Calculated properties

According to r2SCAN, the V-Fe-Co-Ir compound VFeCoIr (Pmmm) has a nearest neighbours (Fe–Co) of 2.58 Å and a nearest neighbours (V–Ir) of 2.58 Å. According to r2SCAN with spin–orbit coupling, AcI2Cl (Cmcm) has a valence spin splitting of 0.00 meV, a valence spin splitting coefficient α of 0.00 eV Å, a conduction spin splitting of 0.00 meV and a conduction spin splitting coefficient α of 0.00 eV Å.